Simulation summary

amorphous InGaZnO4 of low density (5.53 g/cm³), Ga atom (with a share of the trapped electrons; neighbours O at 1.80 and 1.89 Å; nearest metal Ga at 2.46 Å; 3.21 Å from the defect) at interstitial H (charge -1; as a hydroxyl; nearest metals Zn at 2.4 Å, Ga at 2.5 Å, In at 2.5 Å, In at 2.8 Å and Ga at 3.2 Å) / r2SCAN (remark: not checked against measurements; a learned potential made the glass; metals trap two of the electrons, and in HSE06 such forms are almost never as stable as charge +1; includes a lasting rearrangement of the glass; without the cell's charged background, about 0.2 eV higher per unit of positive charge; with the core hole its sign may differ) / initial-state ΔBE(Ga 1s) vs. the Ga mean in the defect-free film 0.39 eV / defect-induced initial-state shift in the Ga 1s binding energy of the same atom 0.09 eV
a-InGaZnO (In:Ga:Zn = 2:1:1), Ga atom (bonded to 4 O; 3.97 Å from the defect) at an O vacancy holding one H (charge +1; as H on metal; the missing O was bonded to 2 In and 1 Ga; nearest metals In at 2.1 Å, In at 2.1 Å, Ga at 2.8 Å, Zn at 3.7 Å and Ga at 3.9 Å) / r2SCAN (remark: not checked against measurements; a learned potential made the glass; includes a lasting rearrangement of the glass; without the cell's charged background, about 0.2 eV higher per unit of positive charge; with the core hole its sign may differ) / initial-state ΔBE(Ga 1s) vs. the Ga mean in the defect-free film 0.20 eV / defect-induced initial-state shift in the Ga 1s binding energy of the same atom 0.03 eV
Ga2O3 (amorphous), Ga atom (bonded to 4 O; 3.13 Å from the defect) at an O vacancy holding one H (charge -1; as H on metal; the missing O was bonded to 3 Ga; nearest metals Ga at 1.3 Å, Ga at 1.8 Å, Ga at 2.5 Å, Ga at 3.0 Å and Ga at 3.1 Å) / r2SCAN (remark: not checked against measurements; a learned potential made the glass; metals trap two of the electrons, and in HSE06 such forms are almost never as stable as charge +1; without the cell's charged background, about 0.2 eV higher per unit of positive charge; with the core hole its sign may differ) / initial-state ΔBE(Ga 1s) vs. the Ga mean in the defect-free film -0.06 eV / defect-induced initial-state shift in the Ga 1s binding energy of the same atom -0.34 eV
a-InGaZnO (In:Ga:Zn = 1:4:1), Ga atom (bonded to 4 O; 2.45 Å from the defect) at interstitial H (charge +1; as a hydroxyl; nearest metals In at 2.4 Å, Ga at 2.5 Å, Ga at 2.6 Å, Ga at 2.8 Å and Ga at 3.0 Å) / r2SCAN (remark: not checked against measurements; a learned potential made the glass; without the cell's charged background, about 0.2 eV higher per unit of positive charge; with the core hole its sign may differ) / initial-state ΔBE(Ga 1s) vs. the Ga mean in the defect-free film 0.14 eV / defect-induced initial-state shift in the Ga 1s binding energy of the same atom 0.41 eV
a-InGaZnO (In:Ga:Zn = 1:3:2), Ga atom (bonded to 4 O; 3.43 Å from the defect) at an O vacancy holding one H (charge +1; as H on metal; the missing O was bonded to 1 In, 1 Ga and 2 Zn; nearest metals Ga at 1.7 Å, Zn at 2.1 Å, Zn at 2.3 Å, In at 2.8 Å and Ga at 3.5 Å) / r2SCAN (remark: not checked against measurements; a learned potential made the glass; without the cell's charged background, about 0.2 eV higher per unit of positive charge; with the core hole its sign may differ) / initial-state ΔBE(Ga 1s) vs. the Ga mean in the defect-free film 0.01 eV / defect-induced initial-state shift in the Ga 1s binding energy of the same atom 0.03 eV